{"compound": "BaSrPdO₂Se", "space_group": "I4/mmm", "method": "vdW-DF3-opt1", "average volume per atom [Å³ per atom]": 20}
{"compound": "Ca₂TiSnO₆", "space_group": "Fm-3m", "method": "PBEsol", "average volume per atom [Å³ per atom]": 12}
{"compound": "V₂NiSi₂", "space_group": "Immm", "method": "PBEsol", "formation energy from the elements [eV atom⁻¹]": -0.6}
{"compound": "KAlSiO₄", "space_group": "I-4", "system": "+3.6% biaxial strain in the (110) plane", "method": "LDA", "theoretical Eg [eV]": 4.2}
{"compound": "Pb₂SeTe", "space_group": "Pmm2", "method": "SCAN", "formation energy from the elements [eV atom⁻¹]": -0.5}
{"compound": "ZnHgIn₂F₁₀", "space_group": "P-1", "method": "DD-RSH-CAM", "theoretical Eg [eV]": 7.8}
{"compound": "Be₃Mg₂CdSe₆", "space_group": "C2", "method": "TM", "average volume per atom [Å³ per atom]": 21}
{"compound": "NaGaTe2", "space_group": "I4/mcm", "method": "PBEsol", "frequency of the lowest Γ-point optical mode (negative values denote imaginary frequencies) [cm⁻¹]": 60.68}
{"compound": "MgGeN₂", "space_group": "R-3m", "system": "+1% uniaxial strain along [11-20]", "method": "PET-OMAD-S (machine-learned potential)", "strain energy [meV/atom]": 1.158, "stress along the uniaxial loading direction (positive for tension) [GPa]": 3.829}
{"compound": "Pb₅GeTe₆", "space_group": "C2/m", "method": "GFN1-xTB (tight binding)", "average volume per atom [Å³ per atom]": 29}
{"compound": "Sr2MgGa7", "space_group": "C222", "method": "r2SCAN+D3(BJ)", "remark": "doubtful: it includes the strain energy of another functional's geometry", "enthalpy of mixing ΔH_mix from the I4/mmm end members SrGa₄ and SrMg₄ [meV/atom]": -54.21}
{"compound": "HfNbAs", "space_group": "P4/nmm", "method": "optB88-vdW", "density of states within about 0.2 eV of the Fermi energy [states/eV per atom]": 0.555}